First-principles data

* cubic perovskite lead zirconate: DFT (PBEsol) effective mass of electrons 0.27 m_0
* tetragonal BaSrO4 (No. 97): DFT (r2SCAN) effective mass of electrons 0.61 m_0
* tetragonal Mg2ScNbO6 (No. 123): DFT (PBEsol) effective mass of electrons 0.30 m_0
* cubic Li5BiO (No. 216), at 2 GPa: PBE+D3(BJ) effective mass of electrons 0.05 m_0
* rhombohedral NaY2FeO6 (No. 148), +1.5% uniaxial strain along [0001]: mBJ effective mass of electrons 2.84 m_0
* tetragonal CaPbHf2O6 (No. 123): DFT-LDA (remark: doubtful) effective mass of electrons 0.47 m_0
* monoclinic Al3As2Sb (No. 6): DFT (r2SCAN) effective mass of electrons 0.33 m_0
* trigonal CaH12O6Br2 (No. 150), +1% uniaxial strain along [0001]: LAK effective mass of electrons 0.41 m_0